Simulation summary

Task: estimate the N12 result for LuYLi6As4 (C2/m).
Answer: energy of mixing ΔE_mix (reference states: Li3YAs2 and Li3LuAs2, both in space group P-3m1) 0.655 meV atom⁻¹